At the r²SCAN+rVV10 shifted to the HSE06 gap level, C8H18N2S (P-1) shows a static index of refraction (electronic only) of 1.67, a high-frequency relative permittivity of 2.77, a real part of the complex refractive index at 589 nm of 1.70, a birefringence Δn at long wavelengths of 0.246, a birefringence at 589 nm of 0.301 and an Abbe value of 23.